Crystal; System; Method; Remark; Result
amorphous Ti₃₅Al₁₅N₅₀ with one Ti atom replaced by Bi; average over sites; RPBE on r2SCAN geometries; "not checked against measurements; a learned potential made the glass; some hops don't start from their lowest state; only 1 site gave a value; sites were chosen for an easy hop of the host's atom"; barrier to hop into a neighbouring Ti vacancy 0.09 eV
amorphous Ti₄₇N₃₃O₂₀ with one Ti atom replaced by Bi; average over sites; DFT-r2SCAN; "not checked against measurements; a learned potential made the glass; other atoms move most in some hops; some hops don't start from their lowest state; only 2 sites gave a value; sites were chosen for an easy hop of the host's atom"; barrier to hop into a neighbouring Ti vacancy 0.27 eV
amorphous TiB₂ with one Ti atom replaced by Sn; average over sites; PBEsol on r2SCAN geometries; "not checked against measurements; a learned potential made the glass; other atoms move most in some hops; some hops end in hardly any well; sites were chosen for an easy hop of the host's atom"; barrier to hop into a neighbouring Ti vacancy 0.97 eV
amorphous Ti₃₅Al₁₅N₅₀ with one Ti atom replaced by Mg; average over sites; DFT-r2SCAN; "not checked against measurements; a learned potential made the glass; some hops end in hardly any well; sites were chosen for an easy hop of the host's atom"; barrier to hop into a neighbouring Ti vacancy 0.40 eV
amorphous Ti₄₂Si₈N₅₀ with one Ti atom replaced by In; average over sites; PBEsol on r2SCAN geometries; "not checked against measurements; a learned potential made the glass; sites were chosen for an easy hop of the host's atom"; barrier to hop into a neighbouring Ti vacancy 0.51 eV
Zn on Ti's site in amorphous Ti47N33O20; mean over sites; RPBE on r2SCAN geometries; "not checked against measurements; a learned potential made the glass; some hops end in hardly any well; only 1 site gave a value; sites were chosen for an easy hop of the host's atom"; "barrier to hop into a neighbouring Ti vacancy 0.17 eV; activation energy of the vacancy hop relative to Ti's own (barrier difference less binding) -0.83 eV"